Relaxed structures from a DFT study of the reaction SiH(NMe2)3 → SiH(NMe2)2* + NMe2* (dissociative adsorption) on bare α-Al2O3(0001)

They can include metastable forms, forms that only their symmetry keeps from distorting, and reference structures, such as a clean host or a free molecule. Many lattices were held, and may come from another functional. Learned potentials proposed many of the starting structures, and made any amorphous part.

A slab (56 Al, 6 C, 19 H, 3 N, 84 O and 1 Si atoms), relaxed in r2SCAN+rVV10 with the first 35 atoms held:
169
Lattice="12.5758 0 0 -6.2879 10.891 0 0 0 25" pbc="T T F"
Al 0.001 0 6
Al 8.085 1.556 6
Al 3.594 3.112 6
Al -0.897 4.668 6
Al 7.187 6.224 6
Al 2.696 7.78 6
Al -1.796 9.335 6
O 11.002 0.59 6.137
O 1.299 1.069 6.137
O 3.871 1.453 6.137
O 6.511 2.146 6.137
O 9.383 2.625 6.137
O -0.621 3.009 6.137
O 2.019 3.702 6.137
O 4.892 4.181 6.137
O 7.464 4.565 6.137
O -2.472 5.258 6.137
O 0.401 5.737 6.137
O 2.972 6.121 6.137
O 5.612 6.814 6.137
O -4.091 7.293 6.137
O -1.519 7.677 6.137
O 1.121 8.369 6.137
O 3.994 8.848 6.137
O 6.565 9.233 6.137
O -3.37 9.925 6.137
O -0.498 10.404 6.137
O 2.074 10.788 6.137
Al 5.39 1.038 7.002
Al 0.899 2.594 7.002
Al 8.984 4.149 7.002
Al 4.492 5.705 7.002
Al 0.001 7.261 7.002
Al -4.49 8.817 7.002
Al 3.594 10.373 7.002
Al 2.697 0.519 7.28
Al 10.782 2.075 7.275
Al 6.286 3.634 7.277
Al 1.799 5.186 7.284
Al -2.695 6.743 7.282
Al 5.389 8.297 7.283
Al 0.899 9.85 7.281
O 4.279 0.053 8.284
O 6.787 0.549 8.272
O 9.593 0.927 8.275
O -0.213 1.619 8.275
O 2.301 2.112 8.281
O 5.101 2.485 8.271
O 7.864 3.179 8.267
O 10.381 3.678 8.275
O 0.613 4.05 8.275
O 3.382 4.736 8.269
O 5.889 5.232 8.27
O 8.699 5.606 8.284
O -1.113 6.293 8.285
O 1.4 6.788 8.292
O 4.204 7.156 8.276
O 6.975 7.842 8.282
O -3.087 8.337 8.288
O -0.286 8.711 8.292
O 2.476 9.398 8.288
O 4.994 9.895 8.282
O -4.769 10.266 8.277
Al 8.073 1.553 9.134
Al 3.599 3.122 9.172
Al -0.896 4.679 9.161
Al 7.174 6.222 9.178
Al 2.704 7.774 9.19
Al -1.796 9.328 9.189
Al -6.273 10.885 9.162
Al 5.378 1.027 9.569
Al 0.931 2.599 9.6
Al 8.966 4.175 9.587
Al 4.484 5.71 9.579
Al 0.012 7.265 9.59
Al -4.489 8.807 9.58
Al 3.585 10.351 9.597
O 11.181 0.495 10.45
O 6.675 2.021 10.439
O 9.192 2.515 10.406
O -0.613 3.227 10.427
O 2.218 3.611 10.433
O 7.45 4.792 10.439
O 8.388 0.127 10.497
O 1.068 0.97 10.48
O 3.882 1.65 10.461
O 4.708 4.091 10.464
O -2.285 5.11 10.5
O 0.215 5.642 10.489
O 2.986 6.328 10.491
O 5.779 6.704 10.478
O 8.308 7.193 10.492
O -1.496 7.87 10.504
O 1.3 8.27 10.506
O 3.805 8.737 10.459
O 6.584 9.443 10.466
O -3.205 9.803 10.493
O -0.677 10.315 10.502
Al 10.778 2.098 11.178
Al 6.277 3.641 11.437
Al 2.669 0.536 11.475
Al 1.79 5.157 11.497
Al -2.697 6.701 11.504
Al 5.386 8.313 11.463
Al 0.932 9.863 11.515
Al 8.066 1.574 11.69
Al 3.555 3.099 11.747
Al -0.014 0.044 11.758
Al -0.868 4.629 11.755
Al 7.196 6.207 11.761
Al 2.706 7.808 11.78
Al -1.791 9.326 11.772
O 2.405 1.996 12.52
O 7.69 3.101 12.486
O 5.152 9.807 12.544
O 6.986 0.479 12.636
O 9.647 1.212 12.648
O 5.103 2.696 12.591
O 10.524 3.449 12.613
O 0.613 4.177 12.601
O 3.189 4.627 12.62
O 6.065 5.109 12.622
O 8.712 5.755 12.63
O 1.58 6.674 12.628
O 4.223 7.377 12.638
O 6.788 7.745 12.612
O -2.913 8.208 12.631
O -0.261 8.916 12.641
O -4.798 10.49 12.635
O -2.211 10.851 12.627
Al 5.378 1.036 12.682
Al 4.484 5.706 12.714
O -1.296 6.138 12.651
Al -0.007 7.242 12.719
Al -4.491 8.823 12.686
O 2.354 9.362 12.654
O -0.492 1.591 12.764
Al 8.913 4.123 13.091
Al 3.66 10.363 13.153
Al 1.025 2.646 13.344
Si 10.658 2.076 13.867
H 0.018 0.006 14.653
H 7.463 2.054 14.735
N 10.499 0.346 14.796
H 2.676 0.937 14.846
H -0.982 2.68 14.827
N 9.206 3.257 14.761
N 1.457 2.62 15.094
H -1.853 4.666 15.25
C 7.914 2.834 15.346
H 8.472 0.357 15.435
H 7.213 3.677 15.367
C 5.51 10.849 15.393
C 2.366 1.637 15.627
H 0.469 4.384 15.634
C 9.881 4.157 15.723
H 5.448 9.826 15.779
C 9.474 0.244 15.853
H 3.279 2.104 16.045
C 1.043 3.569 16.088
H 9.172 4.917 16.07
H 12.047 0.638 16.216
H 3.248 10.146 16.32
H 8.043 2.477 16.372
H 1.917 1.049 16.452
H 9.63 0.996 16.633
H 10.262 3.606 16.592
H 1.91 4.026 16.598
H 0.412 3.122 16.885
